Computed values

r²SCAN+rVV10 gives an N vacancy with added H near the interface of h-BN on monolayer MoS2 (1.8 Å into the h-BN from interface 1) (remark: one site in one model; includes a wider rearrangement of the stack; its depth differs with its charge; the same calculation in HSE06 missed its lab check) an E$_t$ − E$_V$ (+2/0, ML MoS$_2$) of 0.70 eV.